r2SCAN+rVV10 run on Sn(Se1−xTex)2 (x = 0.3705) (space group P-3m1), randomly mixed alloy finished: heat of formation = -0.32 eV per atom
r2SCAN+rVV10 run on NpSnBr6 (space group C2/m) finished: heat of formation = -1.31 eV per atom
DFT (r2SCAN) run on Mn2ZnS4 (space group Fd-3m) finished: heat of formation = -0.90 eV per atom
DFT (r2SCAN) run on Ru2ThGe2 (space group I4/mmm) finished: heat of formation = -0.74 eV per atom
r2SCAN+rVV10 run on Mo(S1−xSex)2 (x = 0.257) (space group R3m), randomly mixed alloy finished: heat of formation = -0.93 eV per atom
r2SCAN+U run on Mo3Ba4O10 (space group C2/m) finished: heat of formation = -2.66 eV per atom
r2SCAN+rVV10 run on Bi2Te1.467Se1.533 (space group R-3m), randomly mixed alloy finished: heat of formation = -0.34 eV per atom
r2SCAN+rVV10 run on MgBi2 (space group Cmcm) finished: heat of formation = -0.04 eV per atom
DFT (r2SCAN) run on CoV2Se4 (space group C2/m) finished: heat of formation = -0.79 eV per atom
DFT (r2SCAN) run on Nb7P4 (space group C2/m) finished: heat of formation = -0.97 eV per atom
r2SCAN+rVV10 run on PbKAsF6 (space group P3) finished: heat of formation = -2.55 eV per atom
DFT (r2SCAN) run on Mo3S4 (space group P-1) finished: heat of formation = -0.76 eV per atom
DFT (r2SCAN) run on TiPtSi (space group Pnma) finished: heat of formation = -1.07 eV per atom
DFT (r2SCAN) run on Ba2Ca(BO3)2 (space group C2/m) finished: heat of formation = -3.10 eV per atom
DFT (r2SCAN) run on Ta2Ni0.25Si0.75 (space group I4/mcm), random alloy finished: heat of formation = -0.56 eV per atom
DFT (r2SCAN) run on omega-titanium finished: heat of formation = 0.00 eV per atom
DFT (r2SCAN) run on U2MnN3 (space group Immm) finished: heat of formation = -1.39 eV per atom
DFT (r2SCAN) run on CaSnxZr1−xO3 (x = 0.75) (space group Pnma), randomly mixed alloy finished: heat of formation = -2.78 eV per atom
r2SCAN+rVV10 run on PtxMo1−xSe2 (x = 0.95) (space group P-3m1), randomly mixed alloy finished: heat of formation = -0.43 eV per atom
DFT (r2SCAN) run on Sc4PdAg3 (space group P4/mmm) finished: heat of formation = -0.42 eV per atom
DFT (r2SCAN) run on ZrxNb1−xO2 (x = 0.875) (space group P21/c), randomly mixed alloy finished: heat of formation = -3.61 eV per atom
r2SCAN+rVV10 run on PtxMo1−xSe2 (x = 0.75) (space group P-3m1), randomly mixed alloy finished: heat of formation = -0.43 eV per atom
r2SCAN+U run on SrMoO3 (space group P4/mmm) finished: heat of formation = -2.61 eV per atom; vs measured: SrMoO3 (Pm-3m): formation enthalpy = -2.65 eV/atom (298 K)
DFT (r2SCAN) run on ZnSe1−xSx (x = 0.891) (space group F-43m), randomly mixed alloy finished: heat of formation = -0.96 eV per atom
r2SCAN+rVV10 run on GdO2H2I (space group P21/m) finished: heat of formation = -2.05 eV per atom
r2SCAN+rVV10 run on HfSe2.667S0.333 (space group P21/m), randomly mixed alloy finished: heat of formation = -1.19 eV per atom
DFT (r2SCAN) run on MgxZn1−xWO4 (x = 0.25) (space group P2/c), randomly mixed alloy finished: heat of formation = -2.27 eV per atom
r2SCAN+rVV10 run on CrPdSe4 (space group C2/m) finished: heat of formation = -0.47 eV per atom
DFT (r2SCAN) run on ScHf4N5 (space group R-3m) finished: heat of formation = -1.97 eV per atom
r2SCAN+rVV10 run on Pt0.25Pd0.75Te2 (space group P-3m1), random alloy finished: heat of formation = -0.37 eV per atom
r2SCAN+rVV10 run on ZnSn(Sb1−xPx)2 (x = 0.104) (space group I-42d), randomly mixed alloy finished: heat of formation = -0.09 eV per atom
DFT (r2SCAN) run on WMn2Ba3O9 (space group P-3m1) finished: heat of formation = -2.73 eV per atom